DFT results

Calculations on CsRb(IO3)2 (space group Pm, #6) with r2SCAN meta-GGA yield a zz component of the Cs electric-field-gradient tensor in its principal axis system of 2.70 ×10²¹ V/m², an asymmetry parameter η of the Cs EFG tensor of 0.37, a Cs quadrupolar coupling magnitude of 0.224 MHz, a max. NQR freq. (Cs) of 0.047 MHz, a zz component of the Rb electric-field-gradient tensor in its principal axis system of 1.59 ×10²¹ V/m² and an asymmetry parameter η of the Rb EFG tensor of 0.67.
Calculations on PdSbTe4 (space group P2/m, #10) with r²SCAN+rVV10 yield a zz component of the Pd electric-field-gradient tensor in its principal axis system of 1.56 ×10²¹ V/m², an asymmetry parameter η of the Pd EFG tensor of 0.12, a Pd quadrupolar coupling magnitude of 24.9 MHz, a max. NQR freq. (Pd) of 7.45 MHz, a zz component of the Sb electric-field-gradient tensor in its principal axis system of 5.31 ×10²¹ V/m² and an asymmetry parameter η of the Sb EFG tensor of 0.83.
With r2SCAN meta-GGA, we obtain for CuAg2Zn6 (space group Cmmm) a zz component of the Cu electric-field-gradient tensor in its principal axis system of 2.80 ×10²¹ V/m², an asymmetry parameter η of the Cu EFG tensor of 0.13, a Cu quadrupolar coupling magnitude of 14.9 MHz, a max. NQR freq. (Cu) of 7.46 MHz, a zz component of the Ag electric-field-gradient tensor in its principal axis system of 1.86 ×10²¹ V/m² and an asymmetry parameter η of the Ag EFG tensor of 0.57.
With r2SCAN meta-GGA, we obtain for Zr4V2In3C3 (space group C2/c, #15) a zz component of the V electric-field-gradient tensor in its principal axis system of 4.27 ×10²¹ V/m², an asymmetry parameter η of the V EFG tensor of 0.29, a V quadrupolar coupling magnitude of 5.36 MHz and a max. NQR freq. (V) of 1.14 MHz.